First-principles data

Q: What does vdW-DF2 give for a neutral hafnium-on-zirconium antisite defect in hafnium zirconium silver nitride (Hf<sub>2</sub>ZrAgN) (P4/mmm) (vs. pure elements, 30 atoms/cell) (remark: doubtful: it includes the strain energy of another functional's geometry)?
A: The E<sub>f</sub> is 0.05 eV.

Q: What does vdW-DF-cx give for a neutral germanium-on-sulfur antisite defect (site 2 of 4) in GeSb<sub>2</sub>S<sub>4</sub> (R3m) (vs. pure elements, 28 atoms/cell) (remark: doubtful: it includes the strain energy of another functional's geometry)?
A: The E<sub>f</sub> is 1.35 eV.

Task: estimate the r²SCAN+SOC result for a neutral N interstitial in Ag4BiSb (F-43m) (24-atom cell, from the pure elements).
Answer: E<sub>f</sub> 2.11 eV

Task: estimate the PET-OMat-S (machine-learned potential) result for a neutral C interstitial in Pd8Si2P (P-1) (33-atom cell, from the pure elements).
Answer: E<sub>f</sub> 2.53 eV

Q: What does HSE06 give for a neutral O vacancy (next to 1 Ga, 1 Sb and 1 Ta) in Ga2TaSbO8 (Cmmm) (24-atom cell, from the pure elements) (remark: doubtful: it includes the strain energy of another functional's geometry)?
A: The E<sub>f</sub> is 3.62 eV.

Q: What does PBEsol give for a neutral germanium interstitial in SnGeO<sub>4</sub> (C2/m) (vs. pure elements, 36 atoms/cell)?
A: The E<sub>f</sub> is -0.26 eV.

Q: What does r²SCAN+SOC give for a neutral niobium-on-magnesium antisite defect in intermetallic MgNb<sub>2</sub>Ir<sub>3</sub> (P4/mmm) (vs. pure elements, 24 atoms/cell)?
A: The E<sub>f</sub> is -0.33 eV.

Q: What does PBEsol give for a neutral missing zinc atom in Cd<sub>3</sub>ZnS<sub>2</sub>Te<sub>2</sub> (P3m1) (vs. pure elements, 32 atoms/cell)?
A: The E<sub>f</sub> is 2.41 eV.

Task: estimate the LDA result for a neutral missing phosphorus atom in Ga<sub>4</sub>PAs<sub>3</sub> (P-4m2) (vs. pure elements, 32 atoms/cell) (remark: doubtful: it includes the strain energy of another functional's geometry).
Answer: E<sub>f</sub> 3.34 eV

Q: What does r2SCAN give for a neutral scandium-on-gallium antisite defect in scandium gallium silicide (Sc<sub>5</sub>Ga<sub>2</sub>Si) (Fmmm) (vs. pure elements, 32 atoms/cell)?
A: The E<sub>f</sub> is 3.19 eV.

Task: estimate the HSE06 result for a neutral Ga-on-Sb antisite in GaB4P4Sb (I-4) (40-atom cell, from the pure elements) (remark: doubtful: it includes the strain energy of another functional's geometry).
Answer: E<sub>f</sub> 2.25 eV

Q: What does HSE06 give for a neutral N vacancy (site 2 of 6) in AlB2N3 (Pm) (48-atom cell, from the pure elements)?
A: The E<sub>f</sub> is 5.45 eV.

Q: What does PBEsol give for a neutral missing niobium atom (site 2 of 7) in TaNb<sub>7</sub>As<sub>2</sub>P<sub>6</sub> (Cm) (vs. pure elements, 32 atoms/cell)?
A: The E<sub>f</sub> is 4.52 eV.

Task: estimate the MACE-MPA-0 (machine-learned potential) result for a neutral missing zinc atom (site 2 of 6) in Zn<sub>2</sub>SSe (Cm) (vs. pure elements, 24 atoms/cell).
Answer: E<sub>f</sub> 2.94 eV

Task: estimate the r2SCAN result for a neutral potassium interstitial in potassium aluminum sulfide (KAlS<sub>2</sub>) (C2) (vs. pure elements, 32 atoms/cell).
Answer: E<sub>f</sub> 0.46 eV

Q: What does r2SCAN give for a neutral missing silver atom in AgF<sub>2</sub>H (R-3m) (vs. pure elements, 32 atoms/cell)?
A: The E<sub>f</sub> is 0.89 eV.

Task: estimate the PET-MAD-S 1.6 (machine-learned potential) result for a neutral missing hafnium atom (17-fold site) in intermetallic Hf<sub>3</sub>Cu<sub>6</sub>Ga<sub>5</sub> (C2/m) (vs. pure elements, 28 atoms/cell).
Answer: E<sub>f</sub> 2.91 eV

Task: estimate the PET-MAD-S 1.6 (machine-learned potential) result for a neutral missing boron atom (next to 4 N) in B<sub>3</sub>N<sub>2</sub>As (I-4m2) (vs. pure elements, 30 atoms/cell).
Answer: E<sub>f</sub> -0.88 eV

Q: What does GAM give for a neutral missing yttrium atom in intermetallic Ca<sub>3</sub>Y (P4/nmm) (32-site supercell, μ_Ca at the Ca-rich limit) (remark: doubtful: it includes the strain energy of another functional's geometry)?
A: The E<sub>f</sub> is 2.89 eV.

Q: What does HSE06 give for a neutral Y vacancy (next to 3 Ga and 5 Zn) in Y4Zn3Ga (R-3m) (32-atom cell, from the pure elements) (remark: doubtful: it includes the strain energy of another functional's geometry)?
A: The E<sub>f</sub> is 2.35 eV.

Task: estimate the r2SCAN result for a neutral Pt vacancy in PtSnS (Pca21) (24-atom cell, from the pure elements).
Answer: E<sub>f</sub> 3.04 eV

Q: What does BEEF-vdW give for a neutral missing antimony atom (site 6 of 7) in indium aluminum antimonide (InAl<sub>6</sub>Sb<sub>7</sub>) (R3m) (vs. pure elements, 42 atoms/cell) (remark: doubtful: it includes the strain energy of another functional's geometry)?
A: The E<sub>f</sub> is 3.02 eV.

Q: What does PBEsol give for a neutral missing zirconium atom in zirconium nitride (ZrN) (I4/mmm) ((001) biaxial strain ε = +1.6%, 32-atom cell, Zr-rich limit)?
A: The E<sub>f</sub> is 3.78 eV.

Q: What does WC give for a neutral Mn-on-Ge antisite (site 1 of 3) in La2Cu3MnGe4 (P-4m2) (30-atom cell, from the pure elements) (remark: doubtful: it includes the strain energy of another functional's geometry)?
A: The E<sub>f</sub> is 1.37 eV.

Q: What does PET-OMat-S (machine-learned potential) give for a neutral missing indium atom (site 3 of 3) in indium gallium aluminum arsenide (In<sub>3</sub>GaAl<sub>4</sub>As<sub>8</sub>) (Cm) (vs. pure elements, 32 atoms/cell)?
A: The E<sub>f</sub> is 2.98 eV.

Task: estimate the r²SCAN+SOC result for a neutral missing zinc atom (site 4 of 5) in intermetallic La<sub>2</sub>Zn<sub>7</sub>Ga (P-4m2) (vs. pure elements, 30 atoms/cell) (remark: doubtful: it includes the strain energy of another functional's geometry).
Answer: E<sub>f</sub> 1.40 eV

Q: What does r²SCAN+rVV10 give for a neutral Ag-on-Cu antisite (site 3 of 3) in Ag2Cu3NiSn2 (Pm) (32-atom cell, from the pure elements)?
A: The E<sub>f</sub> is 0.06 eV.

Task: estimate the PBEsol result for a neutral Pd-on-Sc antisite (site 1 of 3) in Sc5PdNi4 (P4/mmm) (40-atom cell, from the pure elements).
Answer: E<sub>f</sub> 0.39 eV

Q: What does HSE06 give for a neutral missing rubidium atom in cesium rubidium tin oxide (CsRbSn<sub>2</sub>O<sub>3</sub>) (R-3m) (vs. pure elements, 28 atoms/cell) (remark: doubtful: it includes the strain energy of another functional's geometry)?
A: The E<sub>f</sub> is 2.70 eV.

Q: What does HSE06 give for a neutral missing arsenic atom in Al<sub>2</sub>AsSb (Pmc2<sub>1</sub>) (vs. pure elements, 64 atoms/cell) (remark: doubtful: it includes the strain energy of another functional's geometry)?
A: The E<sub>f</sub> is 4.48 eV.

Q: What does PET-OMat-S (machine-learned potential) give for a neutral missing antimony atom (4-fold site) in magnesium lanthanum nickel antimonide (MgLa<sub>2</sub>Ni<sub>4</sub>Sb<sub>3</sub>) (P-4m2) (vs. pure elements, 30 atoms/cell)?
A: The E<sub>f</sub> is 3.59 eV.

Q: What does PBEsol give for a neutral missing silver atom in intermetallic Y<sub>3</sub>Pd<sub>3</sub>Ag<sub>2</sub> (P6<sub>3</sub>/mcm) (vs. pure elements, 32 atoms/cell)?
A: The E<sub>f</sub> is 1.41 eV.